Calculated properties

MgCd2SbClI2 (Pm) was studied in HSE06, where its theoretical lowest direct bandgap equals 1.393 eV and its harmonic average of the effective mass of holes over crystal directions equals 0.331 m_e. Within GGA-PBEsol, Rb2PBr5 (I4mm) is found to have a static k value of 9. RhCuAl4 (P3m1) was studied in vdW-DF-C09, where its electronic density of states near the Fermi level (within about 0.2 eV) equals 0.397 states/eV per atom. Experimentally, unstrained CrPt3 (Cu3Au type, Pm-3m) has a saturation moment per atom of 0.545 μB (0 K, ordered state). L12-ordered CrPt3 (+1.5% biaxial strain in the (110) plane) was studied in r²SCAN+SOC, where its total magnetic moment per atom equals 0.8 μB/atom. Within GGA-PBEsol, Zr3Nb3N4 (R32) (on the lattice of Zr3Mo3N4) is found to have an electronic density of states near the Fermi level (within about 0.2 eV) of 0.502 states/eV per atom. Within LDA (VWN), Mg4GeSn (R-3m) is found to have a theoretical E_g of 0.0 eV. Within SevenNet-l3i5 (machine-learned potential), KAgCdS2 (P2/c) is found to have a lowest zone-centre optic mode frequency (negative when imaginary) of 36.90 cm-1. MgCu2HfTe4 (I-42m) was studied in PET-OMat-S (machine-learned potential), where its G_Hill equals 12.27 GPa, its polycrystalline Young's modulus (Hill) equals 33.74 GPa, its C11 equals 54.63 GPa, its C12 equals 39.96 GPa, its C13 equals 39.20 GPa and its C33 equals 59.36 GPa. Hf3TaNb2Au2 (I4mm) was studied in LDA (remark: doubtful: it includes the strain energy of another functional's geometry), where its mixing energy relative to Ta2NbAu and Hf2NbAu in the P4/mmm structure equals -4.668 meV/atom. BaAu2SiTe4 (I222) was studied in HSE06, where its theoretical E_g equals 1.0 eV. Within AM05, MnAgZnIn (P4mm) (-1.5% uniaxial strain along [110]) (remark: doubtful) is found to have a spin polarisation in the vicinity of the Fermi level of -18.27 % and an elastic strain energy of 0.919 meV/atom. LaRhGe (P-6m2) was studied in HSE06, where its lowest zone-centre optic mode frequency (negative when imaginary) equals 88.02 cm-1. TiNbNi2Zn2 (P-3m1) (+2% uniaxial strain along [1-100]) was studied in PET-OMat-S (machine-learned potential) (remark: without LO-TO splitting), where its highest optical phonon frequency at Γ equals 314 cm-1. Na2In2SiGe3O12 (P1) was studied in GGA-PBEsol, where its harmonic average of the effective mass of holes over crystal directions equals 2.803 m_e, its G_Hill equals 41.60 GPa, its polycrystalline Young's modulus (Hill) equals 107.3 GPa, its Poisson's ratio (Hill) equals 0.290 and its polycrystalline longitudinal sound velocity equals 5.423 km/s. Within B3LYP, ScFBrI (R3m) is found to have a theoretical E_g of 2.9 eV. Within PET-MAD-S 1.6 (machine-learned potential), Fr2AgBiBr6 (Fm-3m) is found to have a heat of formation of -1.4 eV atom⁻¹.